First-principles data

surface-hydroxylated (0001) α-Al2O3 (areal density of bridging OH = 15.3 nm⁻²), surface Al atom (bonded to 5 O; 1.4 Å below the adsorbate-free surface's top heavy atom) beside intact adsorbed TaCl5, coverage 0.73 per nm² by PBEsol ΔSCF on r2SCAN+rVV10 geometries (remark: its lab check passed, but had no case like this; a bond of the surface opens) => ΔE_B(Al 2p3/2) relative to the substrate line 0.45 eV